First-principles data

crystal, symmetry, case, functional, cell volume per atom [Å^3/atom]
MgCdSnS3, P3m1, "(11-20) biaxial strain, ε = +1%", r2SCAN+D3(BJ), 20.8